Task: estimate the r2SCAN meta-GGA result for Cs2LuScO4 (P-3m1).
Answer: formation energy -2.8 eV/atom

Task: estimate the r²SCAN+rVV10 result for Ba2TbO3I (P4/nmm) (remark: 4f levels left out).
Answer: calculated energy gap 3.7 eV

Task: estimate the r2SCAN meta-GGA result for β-Sn (I4₁/amd, No. 141).
Answer: mass density 7.15 g/cm^3, energy relative to competing phases 126 meV/atom, cohesive energy E_c 3.13 eV/atom and DOS(E_F) 0.44 per eV per atom
Experimentally, Sn (I41/amd) has a density of 7.3 g/cm³ (A5, 298 K) and a cohesive energy of 3.14 eV per atom (0 K).

Q: What does r²SCAN+rVV10 give for K₂HfBr₆ (I4/m, No. 87)?
A: The magnetic moment per atom is 0.0 μB per atom.